{"formula": "WTe2", "case": "sheet, two layers, parallel, Te over a hollow", "xc": "rev-vdW-DF2", "lattice constant a [Å]": 3.539, "mean distance to the nearest neighbour [Å]": 2.733, "height between the outermost atoms [Å]": 10.79, "spacing of the two layers' centres [Å]": 7.155}
{"formula": "MoS2", "case": "sheet, two layers, turned 180°, S over S", "xc": "vdW-DF-cx", "electron affinity [eV]": 4.2}
{"formula": "ordered In0.5Ga0.5Te", "case": "free-standing 2D crystal, untwisted bilayer, Te facing a hollow of the other layer", "xc": "HSE06@PBE", "remark": "doubtful", "ionization potential [eV]": 5.1}
{"formula": "CdZnO2", "sg": "P-4m2", "xc": "SevenNet-l3i5 (machine-learned potential)", "energy of formation [eV per atom]": -1.2}